Calculated properties

crystal	symmetry	case	method	remark	result
excess carbon atom in a-Ru80P20	-	single amorphous cell, rate-limiting saddle of the minimum-barrier percolation path, nearby Ru at 1.87, 1.88, 2.03 and 2.05 Å, without ZPE correction	PBEsol on rescaled r2SCAN geometries	not checked against measurements; for H in metallic glasses such barriers are mostly above the measured ones; a learned potential made the glass	activation energy of permeation per atom, from diamond 1.93 eV; diffusion barrier 1.38 eV
Si(100)-(2×1), with one H on each dimer atom	-	Cl atom (in Cl4HMo; bonded to Mo; 5.1 Å above the adsorbate-free surface's top heavy atom) of reacted MoOCl4 (split into Cl4Mo (on H) and O (on Si)), coverage 0.85 per nm²	HSE06 ΔSCF on r2SCAN+rVV10 geometries	its lab check passed, but had no case like this; other products may be lower; less sure, as electrons probably drifted into a level that the hole pulls down	binding energy Eb of the chlorine 2p3/2 level with respect to the vacuum level of the surface without adsorbates (calibrated to one measured line) 203.30 eV
Cd–Te bond oxidation in Cd(OH)(H2O)2-TeH (CdTe cluster model) by aqueous H2O2	-	reactants plus 3 explicit H2O, etchant conc. 1 M, multistep oxidative route	r2SCAN-D4/SMD//B3LYP-D4	this method missed its lab check; a structure keeps a stray imaginary mode; includes the metal's uptake of water; the metal may hold too few waters	Gibbs energy of the third intermediate relative to the separated reactants (with the bond whole and a new group other than water on the metal after the oxidant has split, 25 °C) -193.0 kJ/mol; Gibbs energy of the fourth transition state relative to the separated reactants (Te-O forms and 2 H transfers, 25 °C) -184.1 kJ/mol; Gibbs energy of the fourth intermediate relative to the separated reactants (with the bond whole and a new group other than water on the metal after the oxidant has split, 25 °C) -191.9 kJ/mol; G(TS5) − G(separated reactants) for H transfer at 25 °C -197.7 kJ/mol; Gibbs energy of the fifth intermediate relative to the separated reactants (with the bond whole and a new group other than water on the metal after the oxidant has split, 25 °C) -207.5 kJ/mol; Gibbs energy of the sixth transition state relative to the separated reactants (2 H transfers, 25 °C) -193.7 kJ/mol
rhombohedral perovskite LaAlO3	-	Mg_Al–Si_Al complex, charge-state-specific ground-state geometry	HSE06	rough, as the host's stress is far from linear; the supercell may bias an open shell's anisotropy; not checked against measurements	P_min (q = +1, EF at VBM), lowest principal value of the elastic dipole tensor Pij (P > 0 for expansion) -2.7 eV; median eigenvalue of Pij for q = +1 and EF = Ev (positive = lattice expansion) 6.2 eV; largest principal elastic dipole component, q = +1, Fermi level referenced to and set at the VBM (positive sign for lattice dilation) 7.8 eV
atomic B on the stepped Ru(10-15) surface	-	1.0 B atoms/nm², most stable site	rev-vdW-DF2	-	B local vibrational mode (LVM) frequency, lowest of three, host frozen 369 1/cm; B vib. freq. (fixed host, 2nd highest of 3 modes) 478 1/cm; highest of the three B normal-mode frequencies in a rigid host 509 1/cm
alpha-Al2O3	R-3c	Zn on Al's site next to Zr on Al's site, charge +1, spin 1/2, about C1 symmetry, nucleus: O with 4 Al at 1.88 to 2.04 Å, 2.42 Å from the atom with the most spin	HSE06	-	isotropic ¹⁷O hyperfine constant A_iso -27.7 MHz; ¹⁷O dipolar hyperfine coupling T (A∥ = a_iso + 2T) -32.6 MHz; e²qQ/h for ¹⁷O -1.59 MHz; EFG asymmetry parameter η 0.69; integrated spin magnetization in the atom's Voronoi volume 0.189 electrons; s-orbital spin population in the atom's PAW sphere 0.005 electrons
gaseous MgCp(NHMe)	-	name: (cyclopentadienyl)(methylamido)magnesium	binary-encounter-Bethe (BEB) theory on G0W0 levels//ωB97X-D3(BJ)	not checked against measurements	electron energy at the peak of the ionisation cross section 69 eV
zinc-blende SiC	-	Ga_C center, charge state +1, 2 unpaired electrons	HSE06	rough, as its electronic state depends on the k-points	nearest-neighbor Ga–Si distance 2.20 angstrom; spring constant for stretching between gallium and the closest silicon atom 13.9 eV/Å²; 2nd to 4th shortest Ga–Si interatomic distance 2.21 angstrom; radial force constant kr between Ga and each of the 2nd to 4th closest neighbouring Si atoms 11.6 eV/Å²
reaction Al(Me-amd)I* → AlI* + Me-amd* on Al-terminated Ni2Al3(10-11)	-	Me-amd: N,N'-dimethylacetamidinate	RPBE//rev-vdW-DF2	-	barrier height from the adsorbed reactant to the transition state 0.50 eV
SiH2Cl2* → SiH2Cl* + Cl*, Ni/Si-terminated NiSi(111), 0.6 iPr-dad nm⁻² precoverage	-	1.54 nm² cell, iPr-dad: 1,4-diisopropyl-1,4-diazabutadiene	harmonic transition-state theory on rev-vdW-DF2	this method missed its lab check on clean surfaces' barriers; the path may rise further; only an estimate, as no saddle converged	log10(kf/s⁻¹) at 200 °C 10.4; log10(kf/s⁻¹) at 300 °C 10.6; log10(kf/s⁻¹) at 400 °C 10.8; log10 kb (s⁻¹ per site, unit coverages) at 300 °C -1.3; log10(sr) at 300 °C, with sr the reactive sticking coefficient without blocking by the layer -1.2
clean CaO(100)	-	reaction Ca* + WCl6(g) → [1 W in Ca's place, with 4 Cl adsorbed]* + CaCl2(g) at a top Ca atom (originally bonded to 5 O), simulation cell with a 1.37 nm² cross-section parallel to the surface	ωB97M-V//r2SCAN+rVV10	not checked against measurements	calculated reaction energy of the conversion reaction -6.21 eV
cubic zinc-blende AlN with 4.17% of the cations substituted by Ga and 4.17% by Gd	-	cell and ions relaxed to zero stress, single Al44Ga2Gd2N48 SQS cell	PBEsol	not checked against measurements	cell length a 4.419 angstrom
bixbyite In2O3	Ia-3, cubic	N_O–Zn_In complex, S = 1/2 center of charge +1 and roughly C1 symmetry, on the In site coordinated by 6 O at 2.19 Å on average	HSE06	-	integrated spin density summed over all In sites 0.00 electrons; integrated spin density summed over all N sites 0.67 electrons; integrated spin density summed over all O sites 0.32 electrons; integrated spin density summed over all Zn sites 0.01 electrons
the reaction CH3CH(CH)O* → CH3CHCH* + O* on Si/Ti-terminated C54-TiSi2(131) (axes a < b < c)	-	-	rev-vdW-DF2	not checked against measurements	reaction energy relative to isolated adsorbed species, without coadsorbate interactions -1.42 eV
amorphous In-Ga-Zn oxide (In:Ga:Zn = 2:3:1)	-	Ga atom (neighbours O at 1.80, 1.81, 1.89 and 1.90 Å; nearest metal Ga at 3.02 Å; 3.24 Å from the defect) at interstitial H (charge +1; as a hydroxyl; nearest metals Ga at 2.6 Å, In at 2.7 Å, In at 2.7 Å, Zn at 3.2 Å and Ga at 3.2 Å)	HSE06 ΔSCF on r2SCAN geometries	not checked against measurements; a learned potential made the glass; includes a lasting rearrangement of the glass; without the cell's charged background, about 0.2 eV higher per unit of positive charge	Ga 2p core-level binding energy shift relative to the Ga average in the defect-free film 0.67 eV
wurtzite GaN	-	Si_Ga–V_Ga complex, overall spin moment 1 μB when the defect charge is -1, 0 μB when it is -2	HSE06	such values missed their lab check	0 K emission peak width (FWHM) for capture of a CBM electron by the -1 charge state 0.43 eV; full width at half maximum of the emission band at 0 K for hole capture at charge -2 0.34 eV
BPSG with an atomic ratio B:P:Si = 3:2:14 (modeled as Si28B6P4O75)	-	reaction P-O + HCl → P-Cl + H-O of one molecule with one P-O bond, at one 1.56 Å bond between the attacked P (bonded to 4 O) and the leaving O (bonded to 1 P and 1 Si, bond angle 134°), selected for its low transition state	transition-state theory on r2SCAN+rVV10	not checked against measurements; the glass is a bond-switching model; other bonds change too; the highest of 2 saddles; no tunnelling or back reaction	log10 of the pre-exponential factor in s⁻¹ at 25 °C, including the zero-point contribution 13.2; log10 of the pre-exponential factor in s⁻¹ at 400 °C, including the zero-point contribution 13.1; log10 of the pre-exponential factor in s⁻¹ at 900 °C, including the zero-point contribution 13.0
a-InGaZnO (In:Ga:Zn = 10:1:1)	-	O atom (of a hydroxyl; neighbours In at 2.14 Å (which has 5 O), In at 2.20 Å (6 O); H at 0.977 Å; 0.98 Å from the defect) at interstitial H (charge +1; as a hydroxyl; nearest metals In at 2.6 Å, Ga at 2.7 Å, In at 2.7 Å, In at 3.3 Å and In at 3.4 Å), smeared by 1 eV, energy axis anchored to the peak position measured for ZnO	r2SCAN with a full core hole	such values missed their lab check; a learned potential made the glass; includes a lasting rearrangement of the glass	O K-edge absorption onset at a cross section of 0.25 Mb 532.87 eV; intensity-weighted mean energy of the O K-edge absorption (528–548 eV) 538.95 eV; energy position of peak 1 of 3 in the O K-edge X-ray absorption near-edge structure 536.5 eV; O K-edge XAS peak position (peak 2 of 3) 538.9 eV; energy of the 3rd of 3 peaks in the O K-edge XAS spectrum 545.7 eV
gas-phase protolysis MoCp2Cl2 + HCl → MoCpCl3 + CpH	-	-	PBE0-D3(BJ)//ωB97X-D3(BJ)	the same calculation in ωB97M-V missed its lab check on activation energies; part of the path wasn't followed, so the barrier may be higher	H(TS) − H(separated reactants) at 298 K on the triplet (S = 1) surface 101.1 kJ/mol
gas-phase reaction HfCl3F + HCl → HfCl4 + HF	-	-	r2SCAN-D4//ωB97X-D3(BJ)	the same calculation in ωB97M-V missed its lab check on transition metals' reaction enthalpies	molar reaction enthalpy ΔrH at T = 298 K 26.5 kJ/mol
Si-terminated Mo3Si(110) with subsurface interstitial H	-	10.3 H/nm² adlayer (7 per cell), weakest-bound atom placed in its most stable position at most 2.15 Å beneath the surface, all others adsorbed	rev-vdW-DF2	-	H local vibrational mode (LVM) frequency, lowest of three, host frozen 1115 1/cm; H vib. freq. (fixed host, 2nd highest of 3 modes) 1180 1/cm; highest of the three H normal-mode frequencies in a rigid host 1367 1/cm
amorphous SiO2 surface carrying 4.1 × 10¹⁴ OH/cm²	-	band of the Si-O stretch of O bonded to Hf and Si (mixed with the Si-O stretch of OH bonded to Si; antisymmetric Hf-O stretch of O bonded to Hf and Si; the lower in wavenumber of 2 such; one mode per cell) at the reacting site after the step O-H* + O-HfBr3* → (O)2HfBr2* + HBr (earlier: HfBr4 binds at O-H and loses Br as HBr), cell covering 1.5 square nanometres	r2SCAN+rVV10	one small patch, and a learned potential made the glass; the product may have lower forms	average length of the stretching bonds 1.616 angstrom; axial component of the bond's Cartesian interatomic force constant 24.7 eV/Å²; share of the assigned vibration in the band 44 %
AlI4* → AlI3* + I*, Al/Cu-terminated η2-CuAl(001), axes b < c < a	-	-	RPBE//rev-vdW-DF2	-	barrier height from the adsorbed reactant to the transition state 0.03 eV
adsorbate-free Ir(111)	-	band of the antisymmetric Ru-O stretch of O bonded to Ir and Ru (one mode per cell) at the reacting site after the step RuO4 → RuO3* + O*, cell covering 1.0 square nanometres	rev-vdW-DF2	the product may have lower forms	average length of the stretching bonds 1.823 angstrom